Computed values

With r2SCAN, we obtain for B on Si's site next to interstitial H in beta-Si3N4 in P63/m (charge 0, C1 symmetry, local vibrational mode: the 4th highest of 4, in a phonon gap) (remark: may lie within the host's longitudinal optical band) a share of the mode's kinetic energy (on an N 1.01 Å from the defect's H) of 0.29, a share of the mode's kinetic energy (on a nearby Si, the higher in share of 2 such) of 0.18, a share of the mode's kinetic energy (on a nearby Si, the lower in share of 2 such) of 0.13 and a share of the mode's kinetic energy (on the defect's H) of 0.10. Calculations on the C-vacancy pair (C_Si–Vac_Si) in Si (charge -2, C1 but nearly Cs symmetry, local vibrational mode: the highest of 2) with r2SCAN (remark: the ground state's spin is unsure) yield a share of the mode's kinetic energy (on the defect's C) of 0.81, a share of the mode's kinetic energy (on a Si 1.86 Å from the defect's C, the higher in share of 2 such) of 0.10, a share of the mode's kinetic energy (on a Si 1.86 Å from the defect's C, the lower in share of 2 such) of 0.09 and an angle of the motion from a ⟨110⟩ direction (for the defect's C) of 2 degrees. Calculations on interstitial B in alpha-quartz SiO2 in P3221 (charge +3, C2 symmetry, local vibrational mode: the 2nd highest of 4, in a phonon gap) with r2SCAN yield a share of the mode's kinetic energy (on an O 1.51 Å from the defect's B, the highest in share of 3 such) of 0.27, a share of the mode's kinetic energy (on an O 1.52 Å from the defect's B) of 0.27, a share of the mode's kinetic energy (on the defect's B) of 0.21, a share of the mode's kinetic energy (on an O 1.51 Å from the defect's B, the 2nd highest in share of 3 such) of 0.06, a share of the mode's kinetic energy (on an O 1.51 Å from the defect's B, the 3rd highest in share of 3 such) of 0.06 and an angle of the motion from the c axis (for the defect's B) of 90 degrees. Calculations on C on the O site in monoclinic HfO2 (charge +3, at a 3-fold site of O, C1 symmetry, local vibrational mode: the 2nd highest of 2, an asymmetric O-C-O stretch) with r2SCAN yield a share of the mode's kinetic energy (on the defect's C) of 0.64, a share of the mode's kinetic energy (on an O 1.41 Å from the defect's C) of 0.25 and a share of the mode's kinetic energy (on an O 1.39 Å from the defect's C) of 0.06.